First-principles data

Antimony incorporated on the gallium sublattice (Sb_Ga) in ZnInGaO₄ (R3m, rhombohedral) was studied in HSE06, where its nearest-neighbour Sb–O distance, charge state +2 equals 1.91 angstrom, its displacement of Sb from the lattice site in charge state +2 equals 0.01 angstrom, its nearest-neighbour Sb–O distance, charge state 0 equals 2.09 angstrom and its displacement of Sb from the lattice site in charge state 0 equals 0.06 angstrom.
Within r2SCAN, antimony incorporated on the niobium sublattice (Sb_Nb) in ferroelectric LiNbO₃ (remark: this charge state isn't settled) is found to have a nearest-neighbour Sb–O distance, charge state 0 of 1.94 angstrom, a displacement of Sb from the lattice site in charge state 0 of 0.09 angstrom, a nearest-neighbour Sb–O distance, charge state -2 of 2.11 angstrom and a displacement of Sb from the lattice site in charge state -2 of 0.01 angstrom.
Antimony incorporated on the zirconium sublattice (Sb_Zr) in HfZrO₄ (P1̄, triclinic) (alloy with ordered site occupancies) was studied in DD-RSH-CAM, where its nearest-neighbour Sb–O distance, charge state +1 equals 1.94 angstrom, its displacement of Sb from the lattice site in charge state +1 equals 0.18 angstrom, its nearest-neighbour Sb–O distance, charge state -1 equals 2.02 angstrom and its displacement of Sb from the lattice site in charge state -1 equals 0.21 angstrom.
Antimony incorporated on the silicon sublattice (Sb_Si) in hafnon (HfSiO₄) was studied in DD-RSH-CAM (remark: this charge state isn't settled), where its nearest-neighbour Sb–O distance, charge state +1 equals 1.81 angstrom, its displacement of Sb from the lattice site in charge state +1 equals 0.00 angstrom, its nearest-neighbour Sb–O distance, charge state 0 equals 1.89 angstrom, its displacement of Sb from the lattice site in charge state 0 equals 0.33 angstrom, its nearest-neighbour Sb–O distance, charge state -1 equals 1.95 angstrom and its displacement of Sb from the lattice site in charge state -1 equals 0.49 angstrom.